First-principles data

ordered MgSe0.5S0.5 in No. 115
functional: r²SCAN
elastic stiffness constant C11: 87.2 GPa
elastic stiffness constant C12: 29.1 GPa
elastic stiffness constant C13: 47.3 GPa
elastic stiffness constant C33: 67.9 GPa
elastic stiffness constant C44: 28.5 GPa
elastic stiffness constant C66: 11.0 GPa

Ag2BeSiTe4 in No. 82
functional: r2SCAN+rVV10
elastic stiffness constant C11: 73.7 GPa
elastic stiffness constant C12: 42.8 GPa
elastic stiffness constant C13: 44.8 GPa
elastic stiffness constant C33: 63.3 GPa
elastic stiffness constant C44: 25.8 GPa
elastic stiffness constant C66: 27.9 GPa

La2Zn3Sn3 in No. 47
functional: r²SCAN
elastic stiffness constant C44: 25.2 GPa
elastic stiffness constant C55: 35.1 GPa
elastic stiffness constant C66: 36.4 GPa

Ga4SnO7 in No. 31
functional: r²SCAN
elastic stiffness constant C44: 14.3 GPa
elastic stiffness constant C55: 20.5 GPa
elastic stiffness constant C66: 33.3 GPa

Ta8W2Ru in No. 12
functional: r²SCAN
elastic stiffness constant C44: 68.3 GPa
elastic stiffness constant C55: 94.7 GPa
elastic stiffness constant C66: 84.4 GPa
elastic stiffness constant C15: 0.2 GPa
elastic stiffness constant C25: -2.6 GPa
elastic stiffness constant C35: -1.6 GPa

Au5Al2 in No. 15
functional: r²SCAN
elastic stiffness constant C11: 170 GPa
elastic stiffness constant C12: 126 GPa
elastic stiffness constant C13: 113 GPa
elastic stiffness constant C22: 168 GPa
elastic stiffness constant C23: 112 GPa
elastic stiffness constant C33: 151 GPa

Ba3Pd2Sb4 in C2/m
functional: r2SCAN+rVV10
elastic stiffness constant C11: 69.0 GPa
elastic stiffness constant C12: 39.3 GPa
elastic stiffness constant C13: 24.0 GPa
elastic stiffness constant C22: 107 GPa
elastic stiffness constant C23: 30.4 GPa
elastic stiffness constant C33: 93.0 GPa

Sn3(PO4)2 in No. 14
functional: r²SCAN
elastic stiffness constant C44: 12.4 GPa
elastic stiffness constant C55: 12.1 GPa
elastic stiffness constant C66: 11.0 GPa
elastic stiffness constant C15: -0.8 GPa
elastic stiffness constant C25: -0.1 GPa
elastic stiffness constant C35: -4.1 GPa

ScPtZnIn in No. 216
functional: r²SCAN
elastic stiffness constant C11: 129 GPa
elastic stiffness constant C12: 118 GPa
elastic stiffness constant C44: 67.1 GPa

Np2Cl8F in No. 2
functional: r2SCAN+rVV10
elastic stiffness constant C11: 17.8 GPa
elastic stiffness constant C12: 5.9 GPa
elastic stiffness constant C13: 7.8 GPa
elastic stiffness constant C22: 28.5 GPa
elastic stiffness constant C23: 18.8 GPa
elastic stiffness constant C33: 47.5 GPa

Nb2PtAu2 in Immm
functional: r²SCAN
elastic stiffness constant C11: 317 GPa
elastic stiffness constant C12: 175 GPa
elastic stiffness constant C13: 105 GPa
elastic stiffness constant C22: 318 GPa
elastic stiffness constant C23: 161 GPa
elastic stiffness constant C33: 334 GPa

C15H12ClN3O in No. 2
functional: r2SCAN+rVV10
elastic stiffness constant C24: 0.3 GPa
elastic stiffness constant C25: 0.5 GPa
elastic stiffness constant C26: 8.6 GPa
elastic stiffness constant C34: -3.3 GPa
elastic stiffness constant C35: -4.0 GPa
elastic stiffness constant C36: 1.0 GPa